[DFT (r2SCAN)] calcite-type aluminum orthoborate: ρ = 3.60 g/cc, energy relative to competing phases = 2 meV atom⁻¹, cohesive energy per atom = 6.62 eV per atom
[DFT (r2SCAN)] Bi2O2Te (space group I4/mmm), (001) surface: surface energy per unit area = 0.44 J m-2
[DFT (r2SCAN)] tetragonal Ti2Co4BeSi (space group I41/amd), (102) slab: surface energy per unit area = 2.58 J m-2
[HSE06 with spin-orbit coupling where it matters, averaged at 300 K, over all directions] 24R-SiC (space group R3m): average effective mass of holes with the HSE06 hybrid functional = 1.28 mₑ; vs measured: SiC (4H, P63mc): hole mass = 1 m_e (density-of-states)
[DFT (r2SCAN)] rhombohedral CoBO3 (space group R-3c), (10-14) slab, non-spin-polarized: surface energy per unit area = 1.29 J m-2
[DFT (r2SCAN)] orthorhombic HfTiO (space group Cmmm), (110) slab: electron work function = 4.24 eV
[r²SCAN+rVV10] monoclinic ordered CdSe1.5S0.5 (space group Pc), (010) slab: surface energy per unit area = 0.41 J m-2
[r²SCAN+rVV10] monoclinic Ti2NbO (space group P21): average volume per atom = 13.5 Å^3/atom